First-principles data

- CsF5Pd2 in C2/m: WC density of states within about 0.4 eV of the Fermi energy 0.547 states/eV per atom
- Ti4P3 in I-43d, neutral P interstitial, 28-atom cell: rVV10 density of states within about 0.4 eV of the Fermi energy 0.699 states/eV per atom